DFT results

crystal; symmetry; functional; remark; heat of formation [eV atom⁻¹]; experiment
HfSiO4; Cmmm; PBE; -; -2.89; HfSiO4 (hafnon (zircon structure), I41/amd): formation enthalpy -2050.6 kJ/mol, or -3.5422 eV/atom (298 K, drop solution calorimetry)
orthorhombic VWGe2Si2; Cmmm, #65; WC; doubtful: it includes the strain energy of another functional's geometry; -0.25; -
ZrTi3SO7; Cm; PBEsol; -; -2.88; -
trigonal Ta3Nb3C2N; P3, #143; PET-MAD-S 1.6 (machine-learned potential); -; -0.79; -